Simulation summary

Task: estimate the r²SCAN result for BaMn2Si2 (space group I4/mmm) (remark: doubtful: it relaxed to a cell whose proportions differ from the given one's by over 8%).
Answer: near-Fermi-level density of states (DOS, window half-width ≈ 0.2 eV) 0.241 states/eV per atom, G_H 54.39 GPa, isotropic Young's modulus in the Voigt–Reuss–Hill (VRH) scheme 126.5 GPa, largest single-site spin moment (m_max) 3.961 Bohr magnetons, Hill-averaged Poisson ratio 0.163 and polycrystalline P-wave velocity 5.271 km s⁻¹

Task: estimate the r2SCAN-L result for tetragonal CoPt3 (space group P4/nmm, #129).
Answer: near-Fermi-level density of states (DOS, window half-width ≈ 0.2 eV) 1.340 states/eV per atom, spin polarization near the Fermi level -21.04 % and largest single-site spin moment (m_max) 1.897 Bohr magnetons
As measured, CoPt3 (L1_2 ordered, Pm-3m) has an ordered moment of 1.64 μB (for Co, bulk, chemically ordered, polarized neutron scattering).